1. TiNbMo<sub>2</sub> in Fm-3m, cubic, (110)-oriented surface, 6.7 Å thick layer: PBEsol work function 4.71 eV